First-principles data

DFT-PBEsol run on SrN₆ (space group P2₁/m), with the lattice vectors of BaN₆ finished: bulk modulus B = 18 GPa [observed: unstrained SrN6 (Fddd): bulk modulus 26 GPa]
DFT-r2SCAN run on PtCo₄Ni (space group P3m1) finished: DOS within ~0.2 eV of EF = 0.775 states/eV per atom, spin polarization ratio near the Fermi energy = -64.05 %, maximum local spin moment = 2.055 μB
LDA (VWN) run on Cu₂ZnSnS₄ (space group Ama2), uniaxial [100] strain of +2.4% finished: calculated energy gap = 0.00 eV
SevenNet-0 (machine-learned potential) run on CoRhPtNi (space group Pmmm) finished: formation energy from the elements = -0.05 eV per atom
DFT-r2SCAN run on ZrAl₂N (space group Cmmm) finished: cell volume per atom = 13.9 Å3/atom
DFT-HSE06 run on GeZrO₃ (space group R3m) (remark: doubtful: two programs disagree under PBEsol) finished: cell volume per atom = 14.3 Å3/atom
DFT-r2SCAN run on Cd4Hf3SnO12 (space group P-1), -1.5% uniaxial strain along [001] finished: strong-absorption onset (α = 10 μm⁻¹) = 4.282 eV, R(589 nm) = 13.57 %, refractive index at a wavelength of 589 nm = 2.166, k at 589 nm = 0.000, refractive index at a wavelength of 193 nm = 2.595, k at 193 nm = 0.982
PET-OMat-S (machine-learned potential) run on La₂Cr₂CSi₂ (space group I4/mmm), at 4 GPa finished: cell volume per atom = 17.5 Å3/atom
DFT-r2SCAN run on SnSi₂O₆ (space group C222), ordered, space group P2, 33% unlike pairs finished: cell volume per atom = 15.9 Å3/atom
r2SCAN+D3(BJ) run on PdAu₂F₅ (space group C2/m), uniaxially strained by +2% along [100], zero transverse strain finished: stress along the uniaxial loading direction (positive for tension) = 3.282 GPa
DFT (LDA) run on TiVIr₆ (space group P6̄m2) finished: DOS within ~0.2 eV of EF = 0.634 states/eV per atom
PET-MAD-S 1.6 (machine-learned potential) run on Al₃GaN₃P (space group Cm) finished: bulk modulus B = 159 GPa